Crystal & Space group & Case & Method & Remark & Computed band gap E$_{g}$ [eV] \\
\hline
Pt$_{2}$TiS$_{2}$Se$_{4}$ & No. 156 & on the lattice of HfPt2S2Se4 & vdW-DF2 & doubtful: the gap is so narrow that the bands may be crossed or inverted & 0.10 \\
AuRaSeF & No. 129 & - & mBJ & - & 1.09 \\